Simulation summary

Q: What does r²SCAN with HSE06 band edges give for a Si-on-Li antisite defect (Si_{Li}) in NaLi₃SiO₄ [No. 88] (site 16f at 0.03 0.09 0.56, in the growth that favours it most) (remark: further charges may be stable)?
A: The formation energy at the VBM for charge state +1 is -0.46 eV.

Task: estimate the r²SCAN with HSE06 band edges result for a vanadium-on-Bi substitution in Bi₂Si₂O₇ [No. 12] (in the growth that favours it most).
Answer: formation energy at the VBM for charge state +2 -1.76 eV, formation energy at the VBM for charge state +1 -0.92 eV, formation energy at the VBM for charge state 0 0.65 eV and formation energy at the VBM for charge state -1 3.34 eV

Q: What does r²SCAN with HSE06 band edges give for Al on N's site in AlN [F-43m] (in the growth that favours it most) (remark: further charges may be stable)?
A: The formation energy at the VBM for charge state +4 is -2.65 eV and the formation energy at the VBM for charge state +3 is -0.60 eV.

Task: estimate the r²SCAN with HSE06 band edges result for a Zn-on-Be antisite defect (Zn_{Be}) in Zn₃BeO₄ [No. 31] (in the growth that favours it most).
Answer: formation energy at the VBM for charge state +1 0.42 eV and formation energy at the VBM for charge state 0 0.27 eV